Calculated properties

Q: What does HSE06+D3 give for monoclinic AlGaInTe3 (Cm)?
A: The calculated minimum direct band gap is 1.894 eV.

Q: What does HSE06+D3 give for triclinic C34H44 (P-1)?
A: The calculated minimum direct band gap is 2.186 eV.

Q: What does LDA give for orthorhombic C3Si (Pmma) ((001)-plane biaxial strain: +4.5%, cell clamped out of plane)?
A: The calculated minimum direct band gap is 0.675 eV.

Q: What does DD-RSH-CAM give for GeBr2 (P-3m1)?
A: The calculated minimum direct band gap is 3.282 eV.

Q: What does r2SCAN give for Cu2ZnSnSSe3 (P1) (-1.5% uniaxial strain along [001])?
A: The calculated minimum direct band gap is 0.191 eV.
In the lab, Cu2ZnSn(S0.25Se0.75)4 (alloy, kesterite, I-4) shows an optical gap of 1.1 eV (film, solar cell absorber, S/(S+Se) ratio by EDS, external quantum efficiency).

Task: estimate the revTPSS result for tetragonal MgO4Sn3 (P4mm) (P = 2 GPa).
Answer: calculated minimum direct band gap 1.729 eV

Task: estimate the PBEsol result for LiCoC4O4 (P-43m).
Answer: calculated minimum direct band gap 4.081 eV

Task: estimate the PBEsol result for Al2Ti2O7 (C2/c) (+2.25% uniaxial strain along [001], other dimensions held).
Answer: calculated minimum direct band gap 3.701 eV

Q: What does HSE06 give for tetragonal CdPb3Se4 (P4/mmm) (ε_[110] = -1.5%, uniaxial)?
A: The calculated minimum direct band gap is 0.681 eV.

Task: estimate the GW (G₀W₀@r²SCAN) result for orthorhombic AsF3 (Ama2).
Answer: calculated minimum direct band gap 9.403 eV and median ħω of optical transitions 13.67 eV

Task: estimate the PBEsol result for tetragonal Pb4SeSnTe4 (I4/mmm).
Answer: calculated minimum direct band gap 0.274 eV

Task: estimate the PBEsol result for tetragonal GeO8Zr3 (I-42m) (sheared by +3.6% between the [001] and [110] axes).
Answer: calculated minimum direct band gap 4.189 eV

Q: What does HSE06 give for monoclinic Be2Cd3STe4 (Cm)?
A: The calculated minimum direct band gap is 1.997 eV, the Hill-averaged shear modulus GH is 22.76 GPa, the VRH Young's modulus is 59.09 GPa, the polycrystalline Poisson's ratio ν (Hill average) is 0.298, the polycrystalline longitudinal sound velocity is 3.821 km s⁻¹ and the polycrystalline transverse sound velocity is 2.050 km s⁻¹.

Q: What does HSE06 give for CsY2Br7 (Cmmm)?
A: The calculated minimum direct band gap is 4.120 eV.

Task: estimate the HSE06 result for orthorhombic Cl2SSnZn (Cmcm) (ε_[001] = +1.6%, uniaxial).
Answer: calculated minimum direct band gap 3.450 eV

Q: What does rev-vdW-DF2 give for Sn2ZnO3 (P21/m)?
A: The calculated minimum direct band gap is 0.898 eV.

Task: estimate the HSE06 result for tetragonal AuC2Na (P4/mmm) ((001) biaxial strain, ε = +2%).
Answer: calculated minimum direct band gap 2.282 eV, energy difference ΔE with respect to the unstrained lattice 2.185 meV/atom and average in-plane stress (σxx + σyy)/2 (tensile > 0) 0.888 GPa

Task: estimate the PBEsol result for rhombohedral BIn2N4Sc (R3m).
Answer: calculated minimum direct band gap 0.651 eV

Task: estimate the GFN1-xTB (tight binding) result for rhombohedral S2W (sheared by +4.5% between the [1-100] and [11-20] axes).
Answer: calculated minimum direct band gap 1.931 eV
In experiments on unstrained S2W (3R, R3m), the smallest direct gap is 2.06 eV (77 K, A exciton transition energy, exciton binding not added).

Q: What does mTASK give for trigonal AlGa7Se5Te3 (P3m1) (P = 2 GPa)?
A: The calculated minimum direct band gap is 1.875 eV.

Q: What does HSE06 give for monoclinic Ge2Te5 (C2/m)?
A: The calculated minimum direct band gap is 0.330 eV.

Task: estimate the HSE12 result for PbCd4Se5 (Imm2).
Answer: calculated minimum direct band gap 2.425 eV

Task: estimate the DSH result for orthorhombic ordered SrSe0.25Te0.75 (Cmmm) (ε_[100] = +2.4%, uniaxial).
Answer: calculated minimum direct band gap 2.878 eV

Task: estimate the HSE06 result for 27H-CSi (+1% [11-20] uniaxial strain, lateral dimensions fixed).
Answer: calculated minimum direct band gap 4.055 eV, energy difference ΔE with respect to the unstrained lattice 1.661 meV/atom and uniaxial stress (tension positive) 5.128 GPa
Measurements on unstrained CSi (3C, F-43m) find a smallest direct gap of 6.0 eV (298 K).